{"compound": "W₂Al", "space_group": "I4/mmm, #139", "method": "HSEsol+SOC", "volume [Å³/atom]": 15.2}